Computed values

1. Ta3Sn in Pm-3n: PBEsol, with faces that a learned potential relaxed and DFT didn't formation energy of a 5 nm particle, from slabs that a learned potential relaxed and DFT didn't 0.252 eV per atom